{"compound": "pristine (010) facet of β-phase Ga2O3", "system": "surface Ga atom (bonded to 3 O, and to Cl of the adsorbate; 0.1 Å above the adsorbate-free surface's top heavy atom; one of 2 alike) beside the adsorbed product of the step TiCl4 → TiCl3* + Cl*, coverage 0.73 per nm²", "method": "PBEsol ΔSCF on r²SCAN+rVV10 geometries", "remark": "its lab check passed, but had no case like this; the surface is metastable, as it has a lower form; its calibration, in a metal, may not carry over; the product may have lower forms", "core-level Ga 2p3/2 binding energy (from the vacuum level of the adsorbate-free surface, calibrated to one measured line) [eV]": 1122.98}
{"compound": "bare GaN(10-10) surface", "system": "surface Ga atom (bonded to 3 N, and to N of the adsorbate; level with the adsorbate-free surface's top heavy atom) beside reacted SiH3(NiPr2) (split into C6H16NSi (on Ga and N) and H (on Ga)), coverage 1.01 per nm²", "method": "r²SCAN ΔSCF on r²SCAN+rVV10 geometries", "remark": "its lab check passed, but had no case like this; its calibration, in a metal, may not carry over; other products may be lower", "core-level Ga 2p3/2 binding energy (from the vacuum level of the adsorbate-free surface, calibrated to one measured line) [eV]": 1121.99}
{"compound": "a-InGaZnO4 with OH coverage of 6.9 nm⁻²", "system": "Ga atom (in C2H6GaO; bonded to O and C, and to 2 O of the surface) of the adsorbed product of the step O-GaEt2* + H2O → O-GaEt(OH)* + C2H6 (earlier: GaEt3 binds at O-H and loses Et as C2H6), coverage 0.86 per nm²", "method": "r²SCAN ΔSCF on r²SCAN+rVV10 geometries", "remark": "its lab check passed, but had no case like this; one small patch, and a learned potential made the glass; the surface is metastable, as it has a lower form; its calibration, in a metal, may not carry over; the product may have lower forms", "core-level Ga 2p3/2 binding energy (from the vacuum level of the adsorbate-free surface, calibrated to one measured line) [eV]": 1122.01}